First-principles data

H2CdO2 (P-3m1) by PBE+D3(BJ) (remark: doubtful) -> shortest distance from O to its first shell of neighbours 0.969 Å, longest distance from O to its first shell of neighbours 0.969 Å
monoclinic ZrO2 (No. 14) by PBEsol -> shortest distance from O to its first shell of neighbours 2.052 Å, longest distance from O to its first shell of neighbours 2.251 Å
brucite MgH2O2 (No. 164), uniaxially strained by +1% along [11-20], zero transverse strain by PBE+D3(BJ) (remark: doubtful) -> shortest distance from O to its first shell of neighbours 0.965 Å, longest distance from O to its first shell of neighbours 0.965 Å